DFT results

HSE06@PBE predicts that Cs2NaBiI6 in No. 225 (-1.5% equibiaxial strain in (111)) has a computed direct band gap of 3.219 eV.